Simulation summary

Cs2TlMnCl6 (Fm-3m) by DFT (r2SCAN) (remark: without LO-TO splitting) → highest zone-center phonon frequency 242 cm-1